Simulation summary

Within RPBE on r2SCAN geometries, Y_Ti in a-Ti42Si8N50 (averaged over sites) (remark: not checked against measurements; a learned potential made the glass; some hops differ from the host atom's; sites were chosen for an easy hop of the host's atom) is found to have a binding energy of the solute–V_Ti pair at neighbouring sites (positive = bound) of 0.24 eV.
Within r2SCAN, Au_Ti in a-Ru50Ti50 (averaged over sites) (remark: not checked against measurements; a learned potential made the glass; only 1 site gave a value; sites were chosen for an easy hop of the host's atom) is found to have a binding energy of the solute–V_Ti pair at neighbouring sites (positive = bound) of 0.23 eV and a ΔE‡ for the hop into a neighboring Ti vacancy of 0.94 eV.